{"compound": "Cd4TeSe2S", "space_group": "Pm", "method": "Stillinger-Weber (force field)", "energy of mixing ΔE_mix (reference states: Cd2SeS and Cd2TeSe, both in space group P3m1) [meV/atom]": 4.699}